First-principles data

crystal; space group; theory; computed energy gap [eV]; measured
triclinic La3CBr6; P-1; HSE06; 1.17; -
orthorhombic ZnAl2GeSb4; Pmn21; r2SCAN+rVV10; 0.38; -
cubic Ta2CrCo20B6; Fm-3m; r²SCAN; 0.00; -
rhombohedral Li2Mg3Ge2Te6; R-3m; HSE06; 1.56; -
ScZr2N3; I4/mmm; r²SCAN; 0.00; -
monoclinic Ti2O3; C2/c; r2SCAN+U; 0.86; Ti2O3 (corundum, R-3c): band gap 0.1 eV (approximate, low-temperature insulating phase)
YGaAs2; Pna21; r²SCAN; 0.21; -
cubic LiWAs; F-43m; HSE06; 0.00; -